DFT results

## H interstitial near the HfO2–Si(001) interface, 0.9 Å into the Si from interface 1, the upper (001) face of Si against HfO2, bonded to 1 O at charge +1, bonded to 1 Si at charge -1
HISS results
remark: one site in one model; its depth differs with its charge; the same calculation in HSE06 missed its lab check
defect effective U parameter centered on charge state 0: -1.86 eV

## O2 as a molecular interstitial in an amorphous oxide with cation composition In:Zn = 1:5, site: beside a void, form at q = 0: triplet O2, metal bonds: none on the first O, Zn at 2.27 Å on the second O
HSE06 (relaxed in HSE06) results
remark: a learned potential made the glass; not checked against measurements, and a related check on crystals missed; one site in one model
effective electron correlation energy (U): -0.10 eV

## an interstitial O2 molecule in amorphous In-Ga-Zn oxide (In:Ga:Zn = 1:3:2), at a site beside a void where it rests at charge 0 as a triplet O2 molecule, with O bonded to no metal, and O bonded to no metal
DD-PBE0 results
remark: a learned potential made the glass; not checked against measurements, and a related check on crystals missed; one site in one model
effective electron correlation energy (U): -0.59 eV

## O2 as a molecular interstitial in an amorphous InGaZnO4 matrix, adjacent to a void, where the charge 0 state is a triplet O2 molecule with no metal bound to either O
HISS results
remark: a learned potential made the glass; not checked against measurements, and a related check on crystals missed; one site in one model
effective electron correlation energy (U): 0.97 eV

## interstitial O2 molecule in 2:3:1 amorphous In-Ga-Zn oxide (ratio In:Ga:Zn), site: beside a void, species at charge 0: triplet O2, metal bonds: In at 2.56 Å for one O, none for the other O
HSE06 (relaxed in HSE06) results
remark: a learned potential made the glass; not checked against measurements, and a related check on crystals missed; one site in one model
effective electron correlation energy (U): -0.23 eV

## interstitial O in non-crystalline In-Zn oxide of metal ratio In:Zn = 1:2, site that at defect charge 0 hosts a peroxo group, with three O–Zn bonds of 2.04, 2.05 and 2.11 Å from one O and two of 2.01 and 2.02 Å from the other
DD-PBE0 results
remark: a learned potential made the glass; not checked against measurements, and a related check on crystals missed; a single hole may be bound too weakly; one site in one model
effective electron correlation energy (U): -0.79 eV

## nitrogen incorporated in place of oxygen in an amorphous Ga-Zn-O network (Ga-to-Zn ratio of 1 to 5), O site originally coordinated by Ga (1.81 Å) and two Zn (1.86 and 1.92 Å)
HSE06 (relaxed in HSE06) results
remark: a learned potential made the glass; not checked against measurements, and a related check on crystals missed; one site in one model; includes a lasting rearrangement of the glass
effective electron correlation energy (U): -0.20 eV

## interstitial O in non-crystalline In-Ga oxide of metal ratio In:Ga = 2:1, peroxide configuration when the defect charge is 0, one O coordinated by two Ga (1.96, 2.23 Å), the other by Ga (1.96 Å) and In (2.28 Å)
HSE06 (relaxed in HSE06) results
remark: a learned potential made the glass; not checked against measurements, and a related check on crystals missed; one site in one model
effective electron correlation energy (U): -0.52 eV

## interstitial O in non-crystalline In-Zn oxide of metal ratio In:Zn = 1:3, at a site where it rests at charge 0 as a peroxide ion, with O bonded to Zn at 2.08 Å, In at 2.27 Å, and O bonded to Zn at 2.02 Å, Zn at 2.02 Å, Zn at 2.05 Å
DD-PBE0 results
remark: a learned potential made the glass; not checked against measurements, and a related check on crystals missed; a single hole may be bound too weakly; one site in one model; includes a lasting rearrangement of the glass
effective electron correlation energy (U): -1.08 eV

## interstitial O in amorphous In-Ga-Zn-O with an In:Ga:Zn atomic ratio of 1:4:1, mean of the values at the individual sites
HSE06 (relaxed in HSE06) results
remark: a learned potential made the glass; not checked against measurements, and a related check on crystals missed
effective electron correlation energy (U): -0.78 eV

## N on O's site in amorphous In-Ga-Zn oxide (In:Ga:Zn = 3:2:1), at an O site originally bonded to Zn at 2.01 Å, In at 2.04 Å, In at 2.10 Å
DD-PBE0 results
remark: a learned potential made the glass; not checked against measurements, and a related check on crystals missed; a single hole may be bound too weakly; one site in one model
effective electron correlation energy (U): -0.35 eV

## N on O's site in amorphous Ga-Zn oxide (Ga:Zn = 2:1), at an O site originally bonded to Ga at 1.85 Å, Ga at 2.03 Å, Zn at 2.12 Å, Zn at 2.15 Å
DD-PBE0 results
remark: a learned potential made the glass; not checked against measurements, and a related check on crystals missed; a single hole may be bound too weakly; one site in one model; includes a lasting rearrangement of the glass
effective electron correlation energy (U): -0.37 eV

## interstitial C atom close to the interface between SiO2 and 4H-SiC(1-100), 5.7 Å deep in a-SiO2 from interface 1, coordination 1 O + 1 Si (q = +2), 1 O + 2 Si (q = -2)
TASK results
remark: one site in one model; includes a wider rearrangement of the stack; the same calculation in HSE06 missed its lab check
defect effective U parameter centered on charge state +1: 0.21 eV
defect effective U parameter centered on charge state 0: 2.57 eV

## N on O's site in amorphous In-Ga-Zn oxide (In:Ga:Zn = 1:2:1), mean over sites
HISS results
remark: a learned potential made the glass; not checked against measurements, and a related check on crystals missed; a single hole may be bound too weakly
effective electron correlation energy (U): 0.39 eV

## self-trapped holes (a peroxide at charge +2) in amorphous In-Ga oxide (In:Ga = 3:1), on atoms within a few Å of an O site at the top of the valence band, originally bonded to Ga at 1.90 Å, In at 2.13 Å, In at 2.18 Å
DD-PBE0 results
remark: a learned potential made the glass; not checked against measurements, and a related check on crystals missed; a single hole may be bound too weakly; one site in one model; includes a lasting rearrangement of the glass
effective electron correlation energy (U): -0.66 eV

## interstitial O2 molecule in 4:1:1 amorphous In-Ga-Zn oxide (ratio In:Ga:Zn), adjacent to a void, where the charge 0 state is a triplet O2 molecule with no metal bound to either O
HISS results
remark: a learned potential made the glass; not checked against measurements, and a related check on crystals missed; one site in one model
effective electron correlation energy (U): -0.16 eV